| Crystal | Symmetry | Functional | Volume [Å³ per atom] |
|---|---|---|---|
| RuCuZnSn | F-43m, No. 216 | HSE06 | 15 |